1. tetragonal Al₂In₂PAs₃ (P-4m2): PET-OMat-S (machine-learned potential) formation energy from the elements -0.35 eV atom⁻¹
2. orthorhombic Ti₂WHfC₄ (Pmmm): PET-OMat-S (machine-learned potential) formation energy from the elements -0.70 eV atom⁻¹